Calculated properties

BeF<sub>2</sub> (Fm-3m, #225)
functional: SevenNet-0 (machine-learned potential)
energy relative to the P3121 structure: 964.3 meV/atom